First-principles data

Formula & Space group & Case & Method & Remark & Result \\
\hline
lead strontium tantalum oxide (PbSrTa$_{2}$O$_{6}$) & P4/mmm, #123 & +1.5% biaxial strain parallel to (110), zero out-of-plane strain & r²SCAN & - & mean distance to the closest neighbouring atom 2.201 Å; minimum distance from O to its nearest neighbors 2.033 Å; largest O–ligand distance in the first coordination shell 2.083 Å \\
platinum nickel germanide (PtNi$_{3}$Ge$_{4}$) & Pmc2$_{1}$, #26 & under uniaxial strain of +1.5% in the [100] direction & LDA & doubtful & strain energy E$_{s}$ 1.032 meV/atom \\